{"compound": "tetragonal strontium titanium oxide", "space_group": "No. 140", "system": "titanium-site vacancy next to the hydrogen interstitial, charge -3, atom: Sr with 12 O at 2.55 to 3.01 Å, 3.2 Å from the defect", "method": "r²SCAN ΔSCF", "remark": "such values missed their lab check, which had only other elements", "Sr 3d BE shift vs. pristine crystal [eV]": 0.04, "Sr 3d BE shift due to initial-state effects, relative to the perfect lattice [eV]": 0.04, "ΔEB(Sr 3d) due to final-state effects (vs. the pristine host) [eV]": 0.00}